Calculated properties

* CrW2O9 in P4/mmm, no. 123, keeping the W2MoO9 lattice: DFT-PBE density of states within about 0.4 eV of the Fermi level 0.387 states/eV per atom, largest spin moment on one atom 0.000 μB
* Pt4Ge3Si3 in Pm, no. 6, sheared by +6.75% between the [100] and [001] axes: DFT-PBEsol density of states within about 0.4 eV of the Fermi level 0.262 states/eV per atom, energy relative to the unstrained cell 23.05 meV/atom, shear stress 6.441 GPa
* Ta6CAsN4 in Pm, +2% uniaxial strain along [100]: revPBE density of states within about 0.4 eV of the Fermi level 0.207 states/eV per atom
* Ni2MgP in Pnma, no. 62, uniaxial strain ∥ [001]: +1%, transverse dimensions constant: DFT-PBE density of states within about 0.4 eV of the Fermi level 0.388 states/eV per atom